Simulation summary

NaCa2InCl6 [R3] / HSE06+BSE / binding energy E_bind of the lowest momentum-direct exciton 0.765 eV / lowest optically allowed excitonic transition energy 3.740 eV / refractive index n at 589 nm with electron-hole interaction 2.000